DFT results

[PET-OMat-S (machine-learned potential)] rhombohedral MgIn₂P₂ [No. 166]: frequency of the lowest Γ-point optical mode (negative values denote imaginary frequencies) = 59.17 cm^-1